Formula; Space group; Case; Method; Remark; Result
H transfer from adsorbed cyclo[CH₂CH₂CHCHCH] to the W(110) surface to form adsorbed cyclopentadiene; -; -; harmonic transition-state theory on rev-vdW-DF2; this method missed its lab check on barriers; "log10 of the forward rate constant in s⁻¹ (200 °C) 12.1; log10 of the forward rate constant in s⁻¹ (300 °C) 12.3; log10 of the forward rate constant in s⁻¹ (400 °C) 12.4; log10 of the backward rate constant in s⁻¹ (300 °C, per site at unit coverages) 6.1"
the reaction SiCl3I* → SiCl2I* + Cl* on Si-terminated TaSi2(10-12); -; -; harmonic transition-state theory on RPBE//rev-vdW-DF2; -; "log10 of the backward rate constant in s⁻¹ (300 °C, per site at unit coverages) -0.3; log10 of the reaction probability per collision from the gas (300 °C) -13.1"
a-InGaZnO₄ with a surface OH coverage of 6.9 per nm²; -; "reaction [C4H9S]* + MoO2Cl2 → Cl* + [C4H9S]MoO2Cl at a full inhibitor layer of butanethiol (bound by BuSH + OH* → C4H9S* + H2O; 5.2 per nm²), less one molecule per cell,, supercell area of 1.16 nm²"; r2SCAN+rVV10; "not checked against measurements; one patch of a glass that a learned potential made; the separated products may be too high; the slab has a lower form"; reaction energy (from the separated reactants to the separated products) 0.14 eV
added Bi atom in organosilicate glass (SiCOH), methyl-to-silicon ratio 2:3; -; q = +1, average of the lowest-energy sites of the cells; r2SCAN; "this method missed its lab check; the glass is a bond-switching model"; distance from Bi to its nearest atom 1.79 Å
zinc-blende InP; F-43m; O on P's site, charge +1, no free-carrier scattering, 1e20 defects/cm³; r2SCAN + T-matrix and Boltzmann transport; "this method missed its lab check on dopants that give free carriers; the change in the bonds probably reaches beyond the atoms calculated"; "mean phonon-defect scattering rate from the mass change alone (0.5 THz) 0.00085 ns⁻¹; mean phonon-defect scattering rate from the mass change alone (1 THz) 0.017 ns⁻¹; mean phonon-defect scattering rate from the mass change alone (1.5 THz) 0.14 ns⁻¹; mean phonon-defect scattering rate from the mass change alone (2 THz) 0.73 ns⁻¹; mean phonon-defect scattering rate from the mass change alone (3 THz) 0.56 ns⁻¹"
aminated m-HfO₂(001) with 3.8 bridging NH₂/nm² and 3.8 bridging OH/nm²; -; "Cl atom (bonded to Hf of the surface; accepting an H bond from N, accepting an H bond from O) of reacted SiMe3Cl (split into C3H9Si (on N) and Cl (on Hf)), 0.95 nm⁻² coverage"; HSE06 ΔSCF on r2SCAN+rVV10 geometries; "its lab check passed, but had no case like this; the surface is metastable, as it has a lower form; other products may be lower"; core-level Cl 2p3/2 binding energy (from the vacuum level of the adsorbate-free surface, calibrated to one measured line) 202.10 eV
an adlayer of C6H6 on Al-terminated Al3Ti(110); -; 1.87 nm² cell; rev-vdW-DF2; "at best metastable in rev-vdW-DF2; a forced packing, past saturation; lies above a mixture of thinner and denser layers in rev-vdW-DF2"; work function (3.7 per nm²) 4.19 eV
vacuum-separated Hf₀.₅Zr₀.₅O₂ (100) slab containing 6 cation planes and constructed from the non-centrosymmetric orthorhombic structure (space group Pca2_1); -; polar axis c, Hf and Zr in alternate planes, 1×2 cell, bare, doped with 2 La for Hf and 1 O vacancy per 51 Å² cell, dopants in the middle layers; one-shot HSE06 on r2SCAN+rVV10 orbitals and geometries; "not checked against measurements; the doped film is only metastable"; solution energy (taking up hexagonal La2O3 and giving off monoclinic HfO2) 0.798 eV per La
MgF₂(110) facet; -; ligand transfer F* + SiHCl(CH3)2 → Cl* + SiHF(CH3)2, which hands Cl to a top Mg atom (originally bonded to 5 F), cell area 1.58 nm²; rev-vdW-DF2//r2SCAN+rVV10; "r2SCAN+rVV10 missed its lab check on barriers; the ligand ends on another atom"; overall barrier (largest rise from any state to a later one, desorption included) 0.92 eV
CoSn-type RhPb; -; r2SCAN-relaxed structure; PBEsol; -; mean Fermi velocity 7.82 ×10⁵ m/s
vacancy of B beside an adatom of H in free-standing monolayer h-BN; -; -; rev-vdW-DF2; not checked against measurements; formation energy when neutral (from H2 gas and α-B) 7.33 eV
pseudomorphic Mo on bare cubic TaN(100); -; -; rev-vdW-DF2; "the same calculation in r2SCAN+rVV10 missed its lab check on wetting; depends on the slab's thickness, as the crystal is unstable; includes a change of the substrate itself; a soft, vacancy-free slab, unlike the real crystal; the slab's layers can slide, which moves energies by 0.2 eV"; energy per atom to add monolayer 2 from the unstrained bulk metal -0.46 eV
gaseous Ti(OMe)3(OEt); -; -; PBE0-D3(BJ); -; "dipole moment 1.90 D; HOMO energy -7.52 eV; calculated HOMO-LUMO gap 6.87 eV; zero-point energy 512.0 kJ/mol; standard entropy at 298 K 551 J/(mol K); harmonic wavenumber of the strongest infrared band 1189 cm-1"
Sb-substituted polar orthorhombic Hf₀.₅Zr₀.₅O₂ with Sb on 18.8% of cation sites and 4.69% of the O sites vacant to compensate it; -; zero external stress, random alloy modelled by one Hf₁₃Zr₁₃Sb₆O₆₁ SQS; r2SCAN+rVV10; -; "volume per cation site 34.66 Å³; mean polar displacement of the anions from their fluorite sites 0.238 Å"
AlN(101̄0) with coadsorbed NH₂ and H, one on each first-layer Al and N atom, respectively; -; "surface N atom (bonded to H and Al, and to Hf of the adsorbate; accepting an H bond from N; level with the adsorbate-free surface's top heavy atom) beside the adsorbed product of the step N-H* + Hf(NEtMe)4 → N-Hf(NEtMe)3* + HNEtMe, 1.08 nm⁻² coverage"; r2SCAN ΔSCF on r2SCAN+rVV10 geometries; "its lab check passed, but had no case like this; the product may have lower forms"; "core-level N 1s binding energy (from the vacuum level of the adsorbate-free surface, calibrated to one measured line) 400.06 eV; core-level N 1s binding-energy shift (relative to the substrate's own line) -0.81 eV; initial-state part of the N 1s shift (relative to the substrate's own line) -0.90 eV; final-state (screening) part of the N 1s shift (relative to the substrate's own line) 0.09 eV"
VSi2; P6222; H migration by the interstitial mechanism, no tunneling, in the slowest direction, within the (001) plane; r2SCAN + harmonic transition-state theory; not checked against measurements; "log10 of the diffusivity in m²/s (100 °C) -12.7; log10 of the diffusivity in m²/s (400 °C) -9.8; log10 of the diffusivity in m²/s (800 °C) -8.5; activation energy of diffusion (Arrhenius slope at 400 °C) 0.47 eV; log10 of the diffusion prefactor D0 in m²/s (400 °C) -6.3"
two-atom system of uncharged S and Lu in free space; -; best candidate found for the electronic ground state; scalar-relativistic r2SCAN; -; "highest occupied orbital energy (1.2 Å apart) -3.81 eV; highest occupied orbital energy (1.3 Å apart) -4.10 eV; highest occupied orbital energy (1.4 Å apart) -4.03 eV; highest occupied orbital energy (1.5 Å apart) -4.17 eV; highest occupied orbital energy (1.6 Å apart) -4.05 eV; highest occupied orbital energy (1.8 Å apart) -4.15 eV"
amorphous Ga-Zn-O with Ga:Zn = 5:1; -; "Ga atom (bonded to 5 O; 3.20 Å from the defect) at interstitial H (charge -1; as H on metal; nearest metals Ga at 1.5 Å, Ga at 1.8 Å, Ga at 3.0 Å, Ga at 3.1 Å and Ga at 3.2 Å)"; HSE06 on r2SCAN geometries; "such values missed their lab check; a learned potential made the glass; usually not the lowest form at this charge"; quadrupole coupling C_Q of ⁷¹Ga 16.8 MHz
planar-constrained hexagonal h-GaN with 33.3% of the cations replaced by Gd; -; zero external stress, random alloy modelled by one Ga₃₂Gd₁₆N₄₈ SQS; HSE06 on r2SCAN+rVV10 geometries; "this method missed its lab check; 4f levels left out"; calculated band gap (counting any defect levels) 2.20 eV
two-atom system of uncharged Na and Cu in free space; -; state: lowest found, energy reference: free atoms; scalar-relativistic r2SCAN; not checked against measurements; "interaction energy (0.15 Å apart) 10723.9 eV; interaction energy (0.2 Å apart) 6121.9 eV; interaction energy (0.25 Å apart) 3894.9 eV; interaction energy (0.3 Å apart) 2577.5 eV; interaction energy (0.35 Å apart) 1730.5 eV; interaction energy (0.4 Å apart) 1197.3 eV"
scandium trialuminide; Pm3̄m, no. 221; randomly placed interstitial C atoms, defect-to-lattice-site ratio 5.8:100; PBEsol; -; "density 3.08 g/cm³; volume change from the perfect crystal with as many sites (uncertain by 0.5 points or more) 2.4 %"
Si3Ge (P-4m2) with Ga on 2.08% of the Ge sites (2.5×10²⁰ cm⁻³); -; ordered alloy, periodic array of neutral dopants, at the undoped r2SCAN lattice, no spin-orbit coupling; r2SCAN; the same calculation in HSE06 missed its lab check; "optical effective mass along c (undoped host with as many holes in rigid bands) 0.314 m_e; optical effective mass perpendicular to c (undoped host with as many holes in rigid bands) 0.319 m_e"
non-crystalline SiC hydrogenated to 42 at.% H (cell formula Si₄₀C₄₄H₆₀); -; one HCl molecule, one cell's bottleneck site, center-to-nearest-atom distance 1.55 Å in the unperturbed glass, closest contact pair H/H at 1.39 Å, evaluated at the saddle point; r2SCAN+rVV10; "the glass is a bond-switching model; for the intact gas, which may also react with the glass"; "Bader charge of the molecule -0.06 e; bond length in the molecule 1.318 Å; largest displacement of an atom of the glass 1.29 Å; strain energy of the glass 0.64 eV"
the reaction H2* → 2 H* on Mo(110) precovered with 7.1 F per nm²; -; 1.12 nm² cell; rev-vdW-DF2; "not checked against measurements; the layer rearranges into a higher form than its reference, and a lower one may exist"; reaction energy (each species adsorbed separately) -0.79 eV
homogeneous gas-phase silylation step SiH₂Cl₂ + SiHCl₃ → SiHCl₂SiCl₃ + H₂; -; -; transition-state theory with Eckart tunneling on ωB97M-V//ωB97X-D3(BJ); not checked against measurements; "log10 of the rate constant in cm³ molecule⁻¹ s⁻¹ (100 °C, high-pressure limit) -53.2; log10 of the rate constant in cm³ molecule⁻¹ s⁻¹ (200 °C, high-pressure limit) -45.0; log10 of the rate constant in cm³ molecule⁻¹ s⁻¹ (300 °C, high-pressure limit) -39.7; log10 of the rate constant in cm³ molecule⁻¹ s⁻¹ (400 °C, high-pressure limit) -35.8"
Si0.5Ge0.5(100), with OH on each dimer's Si and H on its Ge, on alternate sides of the row; -; reaction Ge-H* + SiMe3(NMe2) → Ge-SiMe3* + HNMe2 (SiMe3(NMe2) = (dimethylamino)trimethylsilane), supercell area of 1.22 nm²; rev-vdW-DF2//r2SCAN+rVV10; "r2SCAN+rVV10 missed its lab check on barriers; one random arrangement of the alloy"; "activation barrier (from the adsorbed state) 1.16 eV; transition-state energy (relative to the separated reactants) 0.33 eV"
host-network oxygen near the interface of a-InGa₃Zn₂O₈ covered by a-Al₂O₃; -; 2.8 Å into the amorphous InGa3Zn2O8 from interface 2, total charge +1, reaction: O-H → H on another O, sought towards the channel's middle; HISS; "one path at one site in one model; the products have a lower arrangement; not checked against measurements"; "reverse barrier 0.29 eV; reaction energy (final less initial state) 0.10 eV"
low-cristobalite SiO₂(101) (single-silanol coverage: 4.9 nm⁻²); -; "band of the O-H stretch of hydrogen-bonded OH bonded to Si (the lower in wavenumber of 2 such; one mode per cell) at the reacting site after the step O-H* + HfCp(NMe2)3 → O-Hf(C5H5)(NMe2)2* + HNMe2, simulation cell of 1.6 nm²"; rev-vdW-DF2; "such values missed their lab check in r2SCAN+rVV10; the product may have lower forms"; harmonic wavenumber 2405 cm-1
two-atom system of uncharged F and Au in free space; -; lowest unrestricted SCF solution located; scalar-relativistic r2SCAN; -; "net number of unpaired spins (0.25 Å apart) 0.00; net number of unpaired spins (0.3 Å apart) 0.00; net number of unpaired spins (0.35 Å apart) 0.00; net number of unpaired spins (0.4 Å apart) 0.00; net number of unpaired spins (0.45 Å apart) 0.00; net number of unpaired spins (0.5 Å apart) 0.00"
second transition state (TS2) in the mechanism by which HBr cleaves the Zr–O bond of Zr(OH)₃-OZr(OH)₃ (a cluster representing ZrO₂) in water; -; "3 further explicit waters, etchant at 1 mol/L, its parts already together, a path on which the metal first binds the new group; at this point: Zr-O breaks"; B3LYP-D4/C-PCM; -; "Zr-O distance (bond to the leaving group) 3.204 Å; magnitude of the imaginary frequency 85 cm-1"
wurtzite indium nitride; -; tin substituting for indium, defect charge +1, conc. 1E20 cm-3, w/o free-carrier scattering, directional avg.; PBEsol (partly with r2SCAN force constants) + T-matrix and Boltzmann transport; "the same calculation in r2SCAN missed its lab check on dopants that give free carriers; the defect's scattering is probably a little low; the host's gap nearly or wholly closes in this functional"; "lattice thermal conductivity at 200 K 151 W/(m K); lattice thermal conductivity at 400 K 67.4 W/(m K); lattice thermal conductivity at 600 K 41.8 W/(m K)"
orthorhombic antipolar Hf₀.₅Zr₀.₅O₂ (space group No. 61, Pbca) containing germanium on 6.25% of its cation sites; -; zero external stress, random alloy modelled by one Hf₁₅Zr₁₅Ge₂O₆₄ SQS; r2SCAN+rVV10; not checked against measurements; energy relative to the polar Pca21 phase 8.2 meV per formula unit